First-principles data

Calculations on Ba2Cu2PBiO (space group Cm) with SevenNet-0 (machine-learned potential) yield a bulk elastic modulus of 31 GPa.

Calculations on triclinic Cu$_2$Al$_2$SSe$_3$ (space group P1, no. 1) with PET-OMat-S+D3(BJ) (machine-learned potential) yield a bulk elastic modulus of 76 GPa.

Calculations on orthorhombic Y$_3$NbO$_7$ (space group Pnma, no. 62) with MACE-MPA-0 (machine-learned potential) yield a bulk elastic modulus of 126 GPa.

With r2SCAN meta-GGA, we obtain for Hg2GaAlCl4 (space group Cm) a bulk elastic modulus of 11 GPa.

Calculations on monoclinic TiNi$_2$Al$_5$ (space group P2/m, no. 10) with MACE-MPA-0 (machine-learned potential) yield a bulk elastic modulus of 118 GPa.

With r2SCAN+rVV10, we obtain for trigonal Co$_2$Ga$_2$Se$_5$ (space group P$\bar{3}$m1, no. 164) a bulk elastic modulus of 46 GPa.

With r2SCAN meta-GGA, we obtain for hexagonal In$_2$PbC (space group P6$_3$/mmc, no. 194) a bulk elastic modulus of 65 GPa.

Calculations on cubic IrIn$_2$ (space group Fm$\bar{3}$m, no. 225) with MACE-MPA-0 (machine-learned potential) yield a bulk elastic modulus of 95 GPa.

Calculations on tetragonal Sc$_4$CSb$_2$ (space group I4/mmm, no. 139) with DFT (PBEsol) yield a bulk elastic modulus of 86 GPa.

With CHGNet 0.3.0 (machine-learned potential), we obtain for tetragonal CrReO$_6$ (space group P4/mmm, no. 123) a bulk elastic modulus of 154 GPa.

Calculations on orthorhombic Li$_3$NpO$_4$ (space group Fmmm, no. 69) with DFT (PBEsol) yield a bulk elastic modulus of 95 GPa.

Calculations on orthorhombic Nb$_3$Mo$_2$Rh (space group Cmmm, no. 65) with MACE-MPA-0 (machine-learned potential) yield a bulk elastic modulus of 242 GPa.

With DFT (PBEsol), we obtain for LiTiIrSn (space group F-43m) a bulk elastic modulus of 158 GPa.

Calculations on rock-salt SrO (space group Fm-3m) with AM05 (remark: doubtful) yield a bulk elastic modulus of 89 GPa. Experimentally, it has a bulk modulus of 89.28 GPa (298 K, isothermal).

With PET-OMAD-S (machine-learned potential), we obtain for Y4AuAsSe2 (space group Imma) a bulk elastic modulus of 78 GPa.

Calculations on cubic PtNiAl$_2$ (space group Pm$\bar{3}$m, no. 221) with PET-OMat-S (machine-learned potential) yield a bulk elastic modulus of 170 GPa.

With PET-OMat-S (machine-learned potential), we obtain for Hf2TiGe2 (space group P4/mbm) a bulk elastic modulus of 133 GPa.

With r2SCAN+D3(BJ), we obtain for cubic SiF$_4$ (space group I$\bar{4}$3m, no. 217) a bulk elastic modulus of 10 GPa.

Calculations on trigonal Zn$_3$Se$_2$Te (space group P3m1, no. 156) with SevenNet-0 (machine-learned potential) yield a bulk elastic modulus of 51 GPa.

Calculations on AuPd2NiSn2 (space group P3m1) with PET-OMat-S (machine-learned potential) yield a bulk elastic modulus of 123 GPa.

With r2SCAN meta-GGA, we obtain for LiRhSe2 (space group P-3m1) (at 4 GPa) a bulk elastic modulus of 81 GPa.

Calculations on Al6N5As (space group R3) with DFT (PBEsol) yield a bulk elastic modulus of 161 GPa.

Calculations on NiTa2Br12 (space group P-1) with rVV10 yield a bulk elastic modulus of 24 GPa.

Calculations on TaCoTe5 (space group Cmcm) with r2SCAN+rVV10 yield a bulk elastic modulus of 42 GPa.